First-principles data

When SbH2Cl6 in C2/c is calculated with r2SCAN+rVV10 shifted to the HSE06 gap, the computed absorption onset energy minus bandgap is 0.03 eV, the direct absorption edge (α = 10 μm⁻¹) is 1.14 eV, the α_direct at λ = 589 nm is 0.00 per μm and the photovoltaic efficiency limit of a 0.5 μm film from direct optical transitions is 15.0 %.
We ran DFT (r2SCAN) on Rh2Zn3 in P4/m and found that its Rh 4d partial density of states at the Fermi level per eV per Rh atom is 0.32 and its Zn 3d partial density of states at the Fermi level per eV per Zn atom is 0.009.
When Al4 Mn1 Ni5 in P4/mmm, no. 123 is calculated with DFT (r2SCAN), the logarithmic derivative of the magnetic moment with respect to volume is 0.57 and the bulk modulus (K) is 170 GPa.
We ran DFT (r2SCAN) on Ir1 Mn3 Ta2 in R-3m, no. 166 and found that its density of states at the Fermi level with spin-orbit coupling is 0.84 per eV per atom and its spin-orbit-corrected cohesive energy E_coh is 5.50 eV per atom.
When As1 Au1 Ba1 Sn2 in Cmcm, no. 63 is calculated with r2SCAN+rVV10, the CIELAB lightness is 77, the a* coordinate in CIELAB color space is 2, the yellowness (b*) is -1 and the C* (CIELAB color) is 2.
We ran r2SCAN+rVV10 on full-Heusler Ba2AuSb and found that its elastic modulus c11 is 70.1 GPa, its elastic modulus c12 is 20.2 GPa and its elastic modulus c44 is 16.5 GPa.
We ran DFT (r2SCAN) on O3 Pb1 S1 in Pnma, no. 62 and found that its O 2p PDOS per atom integrated over occupied states is 4.8 and its occupied O 2p band center relative to the valence band maximum is -3.55 eV.
We ran r2SCAN+rVV10 on Be1 Br4 Cs2 in P2_1/m, no. 11 and found that its average atomic basin volume of cesium from Bader analysis is 38.6 Å3, its average atomic basin volume of beryllium from Bader analysis is 2.1 Å3 and its average atomic basin volume of bromine from Bader analysis is 41.6 Å3.